DFT results

When gaseous Ti(tBu)4 is calculated with PBE0-D3(BJ), the dipole moment is 0.00 D, the HOMO energy is -6.43 eV, the computed HOMO-LUMO gap is 5.25 eV, the zero-point energy is 1265.8 kJ/mol, the standard entropy at 298 K is 671 J/(mol K) and the harmonic wavenumber of the strongest infrared band is 2990 cm-1.
We ran PBE0-D3(BJ) on gaseous Pt(CO)3(CNMe) (CNMe: methyl isocyanide) and found that its dipole moment is 6.01 D, its HOMO energy is -6.88 eV, its computed HOMO-LUMO gap is 6.33 eV, its zero-point energy is 185.6 kJ/mol, its standard entropy at 298 K is 475 J/(mol K) and its harmonic wavenumber of the strongest infrared band is 2111 cm-1.
When gaseous SnMe3(SMe) (name: (methanethiolato)trimethyltin) is calculated with ωB97M-V without VV10//ωB97X-D3(BJ), the dipole moment is 2.02 D.
We ran ωB97X-D3(BJ) on gaseous Al(CH2CHCH2)(C2H5)2 and found that its dipole moment is 0.60 D.
When gaseous AlCl2(NHMe) (name: dichloro(methylamido)aluminium) is calculated with ωB97M-V without VV10//ωB97X-D3(BJ), the dipole moment is 2.34 D.
When gaseous In(acac) (name: (acetylacetonato)indium) is calculated with ωB97M-V without VV10//ωB97X-D3(BJ), the dipole moment is 1.82 D.
When gaseous Ga(C14H28NSi3)(Et)2 (C14H28NSi3 has SMILES C[Si](C)(C)[C-]([Si](C)(C)C)[Si](C)(C)c1ccccn1) (from the crystal with space group P-1, 2 formula units per primitive cell, hypothetical packing copied from the Al analogue) is calculated with rev-vdW-DF2, the dipole moment is 5.00 D, the mean Ga-N bond length is 2.118 Å and the mean Ga-C bond length is 2.035 Å.
When gaseous W(OH)Cl5 is calculated with ωB97X-D3(BJ), the dipole moment is 2.19 D.
We ran ωB97M-V without VV10//ωB97X-D3(BJ) on gaseous MoCl4(OEt) (name: tetrachloro(ethoxo)molybdenum) and found that its dipole moment is 4.78 D.
When gaseous IrI2 is calculated with PBE0-D3(BJ) (remark: spin-orbit coupling is treated only roughly), the dipole moment is 0.00 D, the HOMO energy is -7.50 eV, the computed HOMO-LUMO gap is 3.10 eV, the zero-point energy is 3.0 kJ/mol, the standard entropy at 298 K is 325 J/(mol K) and the harmonic wavenumber of the strongest infrared band is 250 cm-1.
When an isolated pair of neutral Mn and Ru atoms (lowest electronic state found, positive if the Ru end is positive) is calculated with scalar-relativistic r²SCAN, the dipole moment (1.2 Å apart) is -0.25 D, the dipole moment (1.3 Å apart) is -0.22 D, the dipole moment (1.4 Å apart) is -0.29 D, the dipole moment (1.5 Å apart) is -0.11 D, the dipole moment (1.6 Å apart) is 0.36 D and the dipole moment (1.8 Å apart) is 0.33 D.
When an isolated pair of neutral F and Zn atoms (lowest electronic state found, positive if the Zn end is positive) is calculated with scalar-relativistic r²SCAN, the dipole moment (0.45 Å apart) is 2.09 D, the dipole moment (0.5 Å apart) is 2.52 D, the dipole moment (0.6 Å apart) is 3.38 D, the dipole moment (0.7 Å apart) is 4.36 D, the dipole moment (0.8 Å apart) is -2.09 D and the dipole moment (0.9 Å apart) is -3.13 D.
We ran scalar-relativistic r²SCAN on an isolated pair of neutral S and Sr atoms (lowest electronic state found, positive if the Sr end is positive) and found that its dipole moment (1.1 Å apart) is 1.05 D, its dipole moment (1.2 Å apart) is 1.44 D, its dipole moment (1.3 Å apart) is 1.08 D, its dipole moment (1.4 Å apart) is -1.27 D, its dipole moment (1.5 Å apart) is 0.19 D and its dipole moment (1.6 Å apart) is 1.45 D.
When gaseous CBr2 (name: dibromomethylene) is calculated with ωB97M-V without VV10//ωB97X-D3(BJ), the dipole moment is 1.17 D and the mean static electronic polarizability is 8.81 Å³.
We ran PBE0-D3(BJ) on gaseous Rh(allyl)(cod) (cod: 1,5-cyclooctadiene) and found that its dipole moment is 0.76 D, its HOMO energy is -5.81 eV, its computed HOMO-LUMO gap is 4.94 eV, its zero-point energy is 664.0 kJ/mol, its standard entropy at 298 K is 444 J/(mol K) and its harmonic wavenumber of the strongest infrared band is 3011 cm-1.
When gaseous HfOBr (name: bromooxohafnium) is calculated with ωB97M-V without VV10//ωB97X-D3(BJ), the dipole moment is 4.33 D.
When the Na + Zn system (two neutral atoms in free space) (lowest-energy state found, μ > 0 for Zn(δ+) polarity) is calculated with scalar-relativistic r²SCAN, the dipole moment (0.15 Å apart) is -5.40 D, the dipole moment (0.2 Å apart) is -5.17 D, the dipole moment (0.25 Å apart) is -3.59 D, the dipole moment (0.3 Å apart) is -2.17 D, the dipole moment (0.35 Å apart) is -1.56 D and the dipole moment (0.4 Å apart) is -0.43 D.
We ran ωB97M-V without VV10//ωB97X-D3(BJ) on gaseous ZnCl(OEt) (name: chloro(ethoxo)zinc) and found that its dipole moment is 1.98 D.
When gaseous IrCp(C4H6) (name: (butadiene)(cyclopentadienyl)iridium) is calculated with ωB97M-V without VV10//ωB97X-D3(BJ), the dipole moment is 1.40 D.
When gaseous Al(iPr)3 is calculated with PBE0-D3(BJ), the dipole moment is 0.14 D, the HOMO energy is -6.53 eV, the computed HOMO-LUMO gap is 5.87 eV, the zero-point energy is 730.2 kJ/mol, the standard entropy at 298 K is 526 J/(mol K) and the harmonic wavenumber of the strongest infrared band is 3006 cm-1.
When an isolated pair of neutral Sb and Pt atoms (lowest electronic state found, positive if the Pt end is positive) is calculated with scalar-relativistic r²SCAN, the dipole moment (0.9 Å apart) is -2.43 D, the dipole moment (1 Å apart) is -1.66 D, the dipole moment (1.1 Å apart) is -0.82 D, the dipole moment (1.2 Å apart) is -1.80 D, the dipole moment (1.3 Å apart) is -1.29 D and the dipole moment (1.4 Å apart) is -0.85 D.
When gaseous Ti(CF3)(OMe)3 (name: trimethoxo(trifluoromethyl)titanium) is calculated with ωB97M-V without VV10//ωB97X-D3(BJ), the dipole moment is 4.75 D.
We ran ωB97X-D3(BJ) on gaseous Ir(CH3)Cl2 and found that its dipole moment is 1.27 D.
We ran PBE0-D3(BJ) on gaseous Zr(hmds)(OMe)3 (hmds: bis(trimethylsilyl)amido) and found that its dipole moment is 1.21 D, its HOMO energy is -6.71 eV, its computed HOMO-LUMO gap is 6.37 eV, its zero-point energy is 926.0 kJ/mol, its standard entropy at 298 K is 782 J/(mol K) and its harmonic wavenumber of the strongest infrared band is 1211 cm-1.